Calculated properties

lutetium sodium gallium sulfide LuNa2GaS4 (No. 82) / PET-OMat-S (machine-learned potential) / enthalpy of formation -1.27 eV per atom
La3HF2Cl6 (Cm) / vdW-DF2 / enthalpy of formation -2.92 eV per atom
silver gallium selenide AgGaSe2 (No. 156) / DFT (PBEsol) / enthalpy of formation -0.28 eV per atom; vs experimental value: AgGaSe2 (I-42d): formation enthalpy -239.4 kJ/mol (298 K, EMF)
CaZrB4 (P6/mmm) / optB88-vdW / enthalpy of formation -0.64 eV per atom
C1 Ge2 Pb2 Sn1 (No. 119) / SevenNet-0 (machine-learned potential) (remark: doubtful: it relaxed to a cell whose proportions differ from the given one's by over 8%) / enthalpy of formation 0.67 eV per atom
GaAl3N2P2 (Cmm2) / r2SCAN+D3(BJ)+SOC / enthalpy of formation -0.75 eV per atom
yttrium aluminum fluoride YAlF6 (No. 225) / DFT (PBEsol) / enthalpy of formation -3.84 eV per atom
Mg2La3ScZr2O2 (Fmmm) / MACE-MPA-0 (machine-learned potential) / enthalpy of formation -1.14 eV per atom
Na2YBiTe4 (P2/m) / AM05 / enthalpy of formation -0.90 eV per atom
vanadium gallium nitride V2GaN (No. 166) / DFT (r2SCAN) / enthalpy of formation -0.79 eV per atom
Ti5Nb3 intermetallic (No. 123) / PET-OMAD-S (machine-learned potential) / enthalpy of formation 0.06 eV per atom
MgHg2Zn3Te6 (P3m1) / DFT (PBEsol) / enthalpy of formation -0.36 eV per atom
ordered Sn0.5Si0.125Ge0.375 (No. 160) / DFT (r2SCAN) / enthalpy of formation 0.11 eV per atom
TaAuAl (P63/mmc) / hybrid DFT (HSE06) / enthalpy of formation -0.23 eV per atom
zinc hafnium nitride ZnHfN2 (No. 156) / r2SCAN+rVV10 / enthalpy of formation -1.23 eV per atom
sodium tantalum oxide Na7TaO6 (No. 146) / DFT (LDA) (remark: doubtful: it includes the strain energy of another functional's geometry) / enthalpy of formation -2.00 eV per atom
titanium aluminum carbide TiAlC2 (No. 123) / hybrid DFT (HSE06) (remark: doubtful: it includes the strain energy of another functional's geometry) / enthalpy of formation -0.10 eV per atom
Ir2CuAgAl4 (C222) / TPSS (remark: doubtful: it includes the strain energy of another functional's geometry) / enthalpy of formation -0.60 eV per atom
cobalt tantalum oxide CoTaO3 (No. 148) / r2SCAN+rVV10 / enthalpy of formation -2.22 eV per atom
hafnium tin oxide Hf2SnO6 (No. 162) / MS1 / enthalpy of formation -2.89 eV per atom
Ag1 Mg1 Na1 S4 Sn1 (No. 82) / vdW-DF-cx / enthalpy of formation -0.88 eV per atom
MgIn8 intermetallic (No. 139) / PET-OMat-S (machine-learned potential) / enthalpy of formation -0.02 eV per atom
Br4 Cl2 Cs1 Li1 Sn1 (No. 5) / AM05 / enthalpy of formation -1.26 eV per atom
ordered Sr0.5Ca0.5SbO2Cl (No. 38) / DFT (PBEsol) / enthalpy of formation -2.15 eV per atom
H3 Li3 P2 (No. 6) / DFT (r2SCAN) / enthalpy of formation -0.40 eV per atom
rubidium lithium scandium arsenide RbLi2ScAs2 (No. 164) / AM05 / enthalpy of formation -0.78 eV per atom
Sr2CoCu intermetallic (No. 160) / hybrid DFT (HSE06) (remark: doubtful) / enthalpy of formation 0.11 eV per atom
cesium copper gold bromide Cs2CuAuBr6 (No. 139) / MACE-MPA-0 (machine-learned potential) / enthalpy of formation -1.08 eV per atom
cesium nitride CsN3 (No. 166) / DFT (LDA) / enthalpy of formation -0.36 eV per atom; vs experimental value: CsN3 (I4/mcm): formation enthalpy -2.4 kcal/mol (298 K)
W2CSe2 (R-3m) / SCAN+rVV10 / enthalpy of formation -0.11 eV per atom
calcium vanadium oxide Ca2V2O7 (No. 12) / optB88-vdW (remark: doubtful: it includes the strain energy of another functional's geometry) / enthalpy of formation -3.16 eV per atom; vs experimental value: Ca2V2O7 (P-1): formation enthalpy -3088.6 kJ/mol (298 K)
mercury phosphide HgP2 (No. 33) / AM05 / enthalpy of formation -0.02 eV per atom